Computed values

Task: estimate the r2SCAN result for Fe4Pt3Ag2 (space group C2/m, no. 12).
Answer: net magnetization 1.5 μ_B/atom

Task: estimate the HSE06 result for TaNb2CrN4 (space group R3m, no. 160).
Answer: maximum local spin moment 2.763 Bohr magnetons

Q: What does BEEF-vdW give for RuPt3 (space group P4/nmm) (at 5 GPa)?
A: The electronic DOS in a window of about ±0.2 eV centered on the Fermi energy is 1.355 states/eV per atom.

Task: estimate the r2SCAN+rVV10 result for SnBrI (space group Pnma) (+0.5% biaxial strain in the (001) plane).
Answer: average electron effective mass 0.44 m_e

Task: estimate the MS-PBEl result for Ba2NiSi3 (space group P-62m, no. 189) (remark: doubtful: it includes the strain energy of another functional's geometry).
Answer: formation enthalpy -0.4 eV/atom

Task: estimate the r2SCAN result for Mg4Pd2GaAl (space group P-6, no. 174).
Answer: atomic volume 18 Å³/atom

Task: estimate the PBEsol result for Gd2S2Te (space group P-3m1) (on the lattice of Ac2S2Te).
Answer: maximum local spin moment 6.761 Bohr magnetons

Task: estimate the SevenNet-0 (machine-learned potential) result for Hf4MgN2Te (space group P-6m2, no. 187).
Answer: elastic stiffness constant C44 35.72 GPa, Poisson's ratio from the Hill-averaged bulk and shear moduli 0.354, longitudinal wave velocity of the polycrystalline aggregate 4.079 km s⁻¹, v_t (polycrystal) 1.936 km s⁻¹ and θ_D from the mean sound velocity 251.2 K